## isolated HfO<sub>2</sub>(110) slab of 5 cation layers cleaved from the bulk polar orthorhombic Pmn21 phase, indexed on a 3.4 × 5.1 × 3.8 Å cell, at -1.5% biaxial strain, bare
one-shot HSE06 on r2SCAN+rVV10 orbitals and geometries results
remark: not checked against measurements
γ<sub>surf</sub> (mean of both faces, relative to the equally strained crystal): 1.20 J m⁻²
energy relative to the unstrained bulk monoclinic (P21/c) phase: 489.4 meV per cation
excess energy of the equally strained parent bulk over the zero-strain bulk monoclinic polymorph (P21/c): 151.9 meV per cation

## antipolar Pbca Hf<sub>0.5</sub>Zr<sub>0.5</sub>O<sub>2</sub> (011) slab in vacuum (5 cation layers), indexed on a 10.0 × 5.2 × 5.1 Å cell, Hf and Zr in alternate planes, bare
r2SCAN+rVV10 results
remark: not checked against measurements; it may have no barrier to the lower form; only metastable
γ<sub>surf</sub> (mean of both faces): 2.07 J m⁻²
energy difference E − E<sub>m</sub> (m: bulk monoclinic P21/c phase): 965.4 meV per cation
E<sub>rel</sub> with respect to the lowest minimum located for this film: 15 meV per cation
magnitude of the vacuum potential step across the slab: 0.57 eV